| Compound | Symmetry | System | Functional | Remark | Result |
|---|---|---|---|---|---|
| BaTiO3-based perovskite alloy with 4 La on the Ba sublattice and 4 Al on the Ti sublattice per 8 formula units | - | one quasirandom cell, free-standing (stress-free), SG Cc (No. 9) | r2SCAN+rVV10 | not checked against measurements | effective coordination number of La 11.7; largest displacement of La from its ideal site 0.11 Å; mean bond length of Ti 1.952 Å; shortest bond of Ti 1.934 Å; effective coordination number of Ti 6; largest displacement of Ti from its ideal site 0.02 Å |
| monoclinic ZrO2 | - | hafnium-oxygen pair (Hf_Zr–O_i), charge -1, spin 1/2, about C1 symmetry, nucleus: O with 2 O at 2.04 to 2.33 Å and 3 Zr at 2.11 to 2.35 Å, part of the defect and with the most spin | DD-PBE0 on HSE06 geometries | this charge is never the stable one | isotropic ¹⁷O hyperfine coupling a -51.5 MHz; axial ¹⁷O hyperfine coupling b (A∥ = a + 2b) -95.7 MHz; quadrupole coupling eQVzz/h of ¹⁷O -8.46 MHz; net spin on the atom (in its Voronoi cell) 0.592 electrons |
| ferroelectric orthorhombic HfO2 | - | hafnium-site yttrium (Y_Hf), charge 0, spin 1/2, about C1 symmetry, nucleus: Hf with 7 O at 2.02 to 2.22 Å, 2.2 Å from the atom with the most spin | r2SCAN on HSE06 geometries | a lower, rearranged state exists; the defect's images may have set the spin's place; the electron may be partly the host's own | net spin on the atom (in its Voronoi cell) -0.016 electrons |
| α-cristobalite SiO2(101) surface with 2.4 OSi(CH3)3 and 2.4 OH groups per nm² | - | N atom (in a molecule with no bond to the surface; bonded to 2 C and Mo; one of 2 alike) of intact adsorbed Mo(NtBu)2(NMe2)2, surface coverage 0.61 nm⁻² | r2SCAN on r2SCAN+rVV10 geometries | one of several forms of this termination | Bader charge of N (ground state) -1.23 e; Bader charge of N (with the core hole, counting its charge) -1.19 e; adsorbate's gain of Bader electrons with the core hole (which overstates the charge transfer) 0.06; range of the initial-state N 1s shifts over the like atoms (highest less lowest) 0.10 eV |
| non-crystalline In-Zn oxide of metal composition In:Zn = 1:5 | - | O atom (bonded to 1 In and 3 Zn; 3.10 Å from the defect) at an O vacancy (charge +2; the missing O was bonded to 2 In and 2 Zn; nearest metals In at 2.2 Å, Zn at 2.2 Å, In at 2.4 Å, Zn at 2.5 Å and Zn at 3.2 Å) | r2SCAN meta-GGA | such values missed their lab check; a learned potential made the glass; the structure isn't a minimum in HSE06 | quadrupole coupling C_Q of ¹⁷O -3.12 MHz; field-gradient asymmetry η 0.49 |
| amorphous In-Ga-Zn-O (In:Ga:Zn = 5:1:6) | - | In atom (bonded to 5 O; to 6 O without the defect; 3.50 Å from the defect) at interstitial H (charge -1; as H on metal; nearest metals In at 1.8 Å, In at 1.9 Å, In at 2.8 Å, Ga at 3.1 Å and In at 3.5 Å) | r2SCAN meta-GGA | not checked against measurements; a learned potential made the glass; usually not the lowest form at this charge; includes a lasting rearrangement of the glass; without the cell's charged background, about 0.2 eV higher per unit of positive charge; with the core hole its sign may differ | initial-state In 1s binding-energy shift (relative to its element's mean in the defect-free film) -0.43 eV; initial-state In 1s binding-energy shift (relative to the same atom without the defect) 0.13 eV |
| pseudomorphic Ta on bare cubic TaN(100) | - | - | RPBE | the same calculation in r2SCAN+rVV10 missed its lab check on wetting; depends on the slab's thickness, as the crystal is unstable; a layer relaxed to another structure in this method; includes a change of the substrate itself; a soft, vacancy-free slab, unlike the real crystal | energy per atom to add monolayer 2 from the unstrained bulk metal -0.12 eV |
| tungsten interstitial in amorphous Al3O3N | - | charge: +3, configurational average over supercells | r2SCAN meta-GGA | a learned potential made the glass | Bader charge of W (at the start of migration) 1.70 e; net spin moment (at the start of migration) 2 μB; distance from W to its nearest atom (at the start of migration) 1.90 Å; strain energy of the glass (at the start of migration) 7.75 eV |
| loss of H⁺ from the neutral complex [Pb(C3H2O4)(H2O)3] to give [Pb(C3H2O4)(OH)(H2O)2]⁻ in water | - | ligand, in any protonation state: malonate | DLPNO-CCSD(T)/CBS//B3LYP-D4 plus ωB97M-V/SMD solvation with no outer waters and a literature proton hydration energy | the same calculation in ωB97M-V/SMD missed its lab check; the method's mean absolute error on like measurements is 4.4 log units | pKa at 25 °C 11.4 |
| H:Si(100)-2×1 with both atoms of every dimer singly terminated | - | reaction Si-H* + AlEt3 → Si-Et* + AlHEt2 (ligand's swap with surface hydrogen), simulation box cross-sectional area: 1.18 nm2 | HSE06-D3(BJ)//r2SCAN+rVV10 with a ωB97M-V cluster correction | not checked against measurements | adsorption energy before reaction (negative if bound) -0.74 eV; reaction energy (from the separated reactants to the separated products) -0.14 eV; reaction energy (from the separated reactants to the adsorbed products, before desorption) -0.78 eV; desorption energy of the gaseous product 0.64 eV |
| non-crystalline Ga-Zn oxide of metal composition Ga:Zn = 1:5 | - | O atom (bonded to 4 Zn; 3.03 Å from the defect) at an O vacancy (charge 0; the missing O was bonded to 1 Ga and 3 Zn; nearest metals Zn at 1.5 Å, Zn at 1.6 Å, Zn at 1.6 Å, Ga at 2.6 Å and Zn at 3.2 Å) | LAK on r2SCAN geometries | such values missed their lab check; a learned potential made the glass | quadrupole coupling C_Q of ¹⁷O -1.36 MHz |
| HfZrO4 | No. 7 | lanthanum-titanium pair (La_Zr–Ti_Hf), polar orthorhombic phase, Hf and Zr in alternate (001) planes, charge 0, spin 1/2, about C1 symmetry, nucleus: Ti with 7 O at 1.82 to 2.59 Å, part of the defect, 2.59 Å from the atom with the most spin | HSE06 hybrid DFT | a lower, rearranged state exists | net spin on the atom (in its Voronoi cell) -0.026 electrons; net s spin on the atom (in its PAW sphere) -0.001 electrons; net p spin on the atom (in its PAW sphere) -0.002 electrons; net d spin on the atom (in its PAW sphere) -0.024 electrons |
| amorphous In-Ga-Zn-O (In:Ga:Zn = 2:3:1) | - | O atom (bonded to 1 In and 2 Ga; 3.90 Å from the defect) at interstitial H (charge -1; as a hydroxyl; nearest metals Zn at 2.3 Å, Ga at 2.5 Å, In at 2.7 Å, In at 3.0 Å and Ga at 3.1 Å) | HSE06 on r2SCAN geometries | such values missed their lab check; a learned potential made the glass; it may ionize in a larger cell; metals trap two of the electrons, and in HSE06 such forms are almost never as stable as charge +1; includes a lasting rearrangement of the glass | quadrupole coupling C_Q of ¹⁷O 2.95 MHz |
| non-crystalline In-Zn oxide of metal composition In:Zn = 2:1 | - | In atom (with a share of the trapped electrons; neighbours O at 2.20, 2.22, 2.23 and 2.40 Å; nearest metal In at 2.94 Å; 3.37 Å from the defect) at interstitial H (charge -1; as a hydroxyl; nearest metals In at 2.4 Å, In at 2.7 Å, In at 2.7 Å, In at 3.3 Å and In at 3.4 Å) | LAK on r2SCAN geometries | such values missed their lab check, which had only other elements; a learned potential made the glass; it may ionize in a larger cell; metals trap two of the electrons, and in HSE06 such forms are almost never as stable as charge +1 | quadrupole coupling C_Q of ¹¹⁵In 220 MHz; field-gradient asymmetry η 0.53 |
| SrF2 | Fm-3m | fluorite-type structure, in tension along [110], other stresses relaxed | r2SCAN meta-GGA | past the first instability in r2SCAN | transverse strain (perpendicular to the load and to [001], at 30% tensile strain) -6.4 %; transverse strain (perpendicular to the load and to [001], at 32.5% tensile strain) -6.7 % |
| amorphous In-Ga-Zn oxide (In:Ga:Zn = 1:3:6) | - | O atom (bonded to 2 Ga and 2 Zn; 3.06 Å from the defect) at an O vacancy with one H 3.6 Å away (charge -1; as H on metal; the missing O was bonded to 4 Zn; the metals nearest to the vacant site are Zn at 1.6 Å, In at 1.6 Å, Zn at 1.9 Å, Zn at 3.3 Å and Zn at 3.5 Å) | r2SCAN meta-GGA | not checked against measurements; a learned potential made the glass; metals trap two of the electrons, and in HSE06 such forms are almost never as stable as charge +1; without the cell's charged background, about 0.2 eV higher per unit of positive charge; with the core hole its sign may differ | initial-state O 1s binding-energy shift (relative to its element's mean in the defect-free film) 0.40 eV; initial-state O 1s binding-energy shift (relative to the same atom without the defect) 0.04 eV |
| WOCl4(ads) → WCl4(ads) + O(ads) on WSi2(112) (tetragonal, Si termination, W precoverage 18.5 nm⁻²) | - | slab area 1.24 × 10⁻¹⁴ cm² per cell | optB88-vdW//rev-vdW-DF2 | the same calculation in rev-vdW-DF2 missed its lab check on clean surfaces' barriers; the barrier may be far too high, as the path may not begin at the reactant's lowest pose; the saddle has no imaginary mode on a rigid slab; the layer is metastable; further bonds break past the saddle | energy of the transition state relative to the gas-phase reactant -6.56 eV |
| antipolar Pbca-Hf0.5Zr0.5O2 with 12.5% of the host cations replaced by aluminum and 6.25% by tungsten | - | stress-free, Hf13Zr13Al4W2O64 SQS supercell, one configuration | DFT (PBEsol) | not checked against measurements | calculated band gap (counting any defect levels) 2.37 eV |
| Ta,N-codoped polar orthorhombic Hf0.5Zr0.5O2 (Pca2₁) with Ta on 12.5% of cation sites and N on 6.25% of anion sites | - | fully relaxed at zero stress, one Hf14Zr14Ta4O60N4 special quasirandom structure, uniform switching path that exchanges the polar and spacer layers | DFT-LDA | not checked against measurements | energy of the reversed state relative to the start, with the dopants left in place 43.8 meV per formula unit; spontaneous polarization (half the charge switched along c) 59.6 μC/cm² |
| inward diffusion of O at the stepped Rh(211) surface | - | the most weakly bound atom of an adsorbed layer of 5.6 O atoms/nm² (4 per cell), with the others left on the surface, from its most stable site up to 2.15 Å deep to that 2.15 to 4.3 Å deep | r2SCAN+rVV10 on rescaled rev-vdW-DF2 geometries | not checked against measurements; the slab may have a lower magnetic state | overall barrier (without zero-point energy) 1.99 eV |
| RhAl | No. 221 | vacancy-mediated migration of titanium, Rh-site species + V_Rh pair, chemical-potential range cut off by elemental precipitation or spontaneous vacancies, stability against other compounds not imposed | PBEsol on r2SCAN geometries | the same calculation in r2SCAN missed its lab check; an upper bound; diffusion in real samples may be far faster | activation energy of diffusion with equilibrium vacancies (Rh-rich) 5.41 eV; activation energy of diffusion with equilibrium vacancies (Al-rich) 3.48 eV |
| bilayer of MoSiGeN4 (N-Si-N-Mo-N-Ge-N from the bottom) on MoSi2N4 in AbBcBbA BcCaCcB stacking | - | bottom-up stacking notation, uppercase anions, strained into a commensurate 1×1 cell | r2SCAN+rVV10 | not checked against measurements | valence band maximum relative to the vacuum above (at Γ) -5.809 eV; share of the valence band maximum on layer 1 from the bottom 91 %; share of the valence band maximum on layer 2 from the bottom 9 %; conduction band minimum relative to the vacuum above (at K) -4.261 eV; share of the conduction band minimum on layer 1 from the bottom 0.00 %; share of the conduction band minimum on layer 2 from the bottom 100 % |
| (001)-oriented anatase TiO2 after surface hydroxylation (4.7 × 10¹⁴ terminal OH groups/cm²) | - | C atom (in C8H25N4Ti; bonded to 3 H and N; one of 8 alike) of reacted Ti(NMe2)4 (turned into C8H25N4Ti (with H from the slab, on O)), surface coverage 0.78 nm⁻² | HSE06 ΔSCF on r2SCAN+rVV10 geometries | its lab check passed, but had no case like this; the real surface's full reconstruction is left out; other products may be lower | core-level C 1s binding energy (from the vacuum level of the adsorbate-free surface, calibrated to one measured line) 291.31 eV |
| V_O + H near the interface of a-HfO2 on a-SiO2 (model 2) | - | distance from interface 1 into the amorphous HfO2: 1.0 Å | TASK | one site in one model; a metastable level in HSE06; the passivant doesn't stay bonded at the defect; a nearby site is lower; a lower state of another sort isn't counted; its depth differs with its charge; the same calculation in HSE06 missed its lab check | transition level above valence band of amorphous HfO2 (+3/+2) 3.51 eV |
| the reaction SiH3N(CH3)2* → SiH2N(CH3)2* + H* on Si-terminated Mo3Si(110) precovered with 3.7 N(CH3)2 per nm² | - | 1.35 nm² cell | harmonic transition-state theory on optB88-vdW//rev-vdW-DF2 | the same calculation in rev-vdW-DF2 missed its lab check on clean surfaces' barriers; the layer rearranges into a higher form than its reference, and a lower one may exist; the search may have missed a lower arrangement of the layer; any barrier to entering the layer is left out; may be too fast, as any rise to the separated fragments isn't counted | log10 of the reaction probability per collision from the gas (300 °C, if the layer doesn't block it) 0.0 |
| CuAl2 | I4/mcm | free-standing 0.8 nm thick (100) film, 8 atomic layers, both faces Al-terminated and cut 1.09 Å above the next Al layer, with 3.5 H atoms/nm² adsorbed in an ordered layer on the top face | RPBE on rescaled r2SCAN geometries | - | density of states at the Fermi level (per atom of the conductor) 0.357 states/(eV atom) |
| isolated slab with 6 metal-atom layers built from bulk P21/c Hf0.5Zr0.5O2 in the (111) orientation | - | Hf and Zr in alternate planes, bare, doped with 1 Ti for Hf per 49 Å² cell, dopants in the second cation layer | r2SCAN+rVV10 | this method missed its lab check | segregation energy from the film's middle (negative if favorable) -0.158 eV per Ti |
| hexagonal GaN | - | sulfur-vacancy pair (S_N–V_Ga), net magnetization 2 μB (q = 0), 1 μB (q = -1) | DD-r2SCAN | - | mass-weighted displacement ΔQ between the charge states (0/-1) 1.64 amu^½ Å; largest displacement of an atom between the charge states (0/-1) 0.10 Å |
| 4H-SiC | P63mc | B on C's site next to a vacancy of Si, on the hexagonal site of Si and the quasi-cubic site of C, net spin 0 μB at charge +3 and 1 μB at charge +2 | HISS | it has rearranged away from the named sites; the spin is unsure; may be a broken-symmetry spin state; one charge is never the lowest (negative U); such values missed their lab check | emission width at 0 K (electron capture at charge +3) 0.33 eV; emission width at 0 K (hole capture at charge +2) 0.43 eV |
| FE-phase ZrO2 (Pca21) with [Al] = 12.5% of cation sites, compensating [V_O] = 3.12% of O sites and the dopants filling consecutive cation c-planes one by one | - | zero stress, Zr28Al4O62 supercell, single domain, axis 1 ∥ long axis, axis 3 ∥ P (fluorite reference) | r2SCAN+rVV10 | not checked against measurements; the polar phase is strongly distorted | elastic constant C44 61 GPa; elastic constant C55 35 GPa; elastic constant C66 91 GPa |
| bixbyite In2O3 | - | oxygen-site carbon (C_O), charge +3, spin 1/2, about C1 symmetry, nucleus: In with 3 O at 2.01 to 2.32 Å and 1 C at 2.12 Å, with the most spin | HSE06 hybrid DFT | this charge is never the stable one | quadrupole coupling eQVzz/h of ¹¹⁵In 319 MHz; field-gradient asymmetry η 0.26; net spin on the atom (in its Voronoi cell) 0.256 electrons; net s spin on the atom (in its PAW sphere) 0.046 electrons; net p spin on the atom (in its PAW sphere) 0.074 electrons; net d spin on the atom (in its PAW sphere) 0.014 electrons |
| interstitial O in amorphous Ga-Zn oxide (Ga:Zn = 1:2) | - | mean over sites | HISS + transition-state theory with r2SCAN prefactors | a learned potential made the glass; not checked against measurements; it may sooner change its charge at most sites; a lower hop is often missed | log10 of the lowest-barrier hop's rate per second (charge 0, the O-O bond passes to another pair of O, at 100 °C) -11.7; log10 of the lowest-barrier hop's rate per second (charge 0, the O-O bond passes to another pair of O, at 250 °C) -4.6; log10 of the lowest-barrier hop's rate per second (charge 0, the O-O bond passes to another pair of O, at 400 °C) -0.6 |